Compound  Symmetry  Case  Functional  Result
A15 Mo3Ga(221) slab  Pm-3n  -  DFT-r2SCAN  work function 4.17 eV
Ruddlesden-Popper Ba2ZrO4  I4/mmm  O vacancy  the study of a defect in DD-RSH-CAM (with r²SCAN's lattice and size correction)  distance of the deepest charge transition level from the closer band edge, calculated with DD-RSH-CAM 2.16 eV; DD-RSH-CAM donor ionisation energy E_CBM − E_D of the anion vacancy 0.95 eV
La6GaSi2  P-62m  -  r²SCAN+rVV10  V/N 28.8 A^3/atom
cubic perovskite barium bismuthate(100) slab  -  -  DFT-r2SCAN  E_surf 0.66 J/m^2
ScTi15N8  Imm2  -  DFT-r2SCAN  density 4.86 g/cm^3; E_hull (compound itself excluded from the hull) 19 meV atom⁻¹; cohesive energy 6.13 eV/atom; D(E_F) 0.46 per eV per atom
Na2Ba2FeTi3Si4O18  P1  neutral oxygen vacancy, O-rich  r²SCAN+U  formation energy E_f 4.34 eV
Ba4ZrN4  P-1  -  DFT-HSE06  magnetic moment 0.00 μB/atom
Hf3Si2  P4/mbm  -  DFT-r2SCAN  magnetic moment 0.00 μB/atom
RuIr7  Fm-3m  -  DFT-r2SCAN  magnetic moment 0.00 μB/atom
LiAg7Mg16Ga8Te32  I-42m  -  HSEsol  V/N 31.4 A^3/atom
In16BiAs15  I-43m  -  r²SCAN+rVV10, quasi-harmonic to first order  r²SCAN orientation-averaged coefficient of linear thermal expansion at room temperature 5.1 ppm/°C; r2SCAN average linear TEC in the range 300–1000 K 5.4 ppm/°C; r2SCAN-calculated mean Grüneisen constant at room temperature 0.64; α_V B_T (300 K, r²SCAN) 0.88 MPa/K
CoPt2(001) slab  I4_1/amd  -  DFT-r2SCAN  E_surf 2.07 J/m^2
HfNiRh2  P4/mmm  -  DFT-r2SCAN  bulk modulus B 215 GPa
Ti3O4  I4/mmm  (100) surface  DFT-r2SCAN  work function 2.43 eV
CuThSe  P4/nmm  -  DFT-r2SCAN  V/N 22.9 A^3/atom
ScNi3As2  C2/m  -  DFT (LDA)  V/N 13.2 A^3/atom